Calculated properties

Crystal; Space group; Functional; Remark; Energy of mixing from CdGa2S4 and CdAl2S4 in the I-4 structure [meV/atom]
GaAlCdS₄; I4̄; PBEsol+D3(BJ); doubtful: it includes the strain energy of another functional's geometry; 0.037
GaAl₃Cd₂S₈; C2; PBEsol; -; 0.309